First-principles data

| formula | symmetry | system | theory | remark | distance from the Mn atom to its nearest neighbour, Se (charge 0) [Å] |
|---|---|---|---|---|---|
| 2H-MoSe2 | P6_3/mmc, No. 194 | Mn_i | r²SCAN+rVV10 | this charge state isn't settled | 2.55 |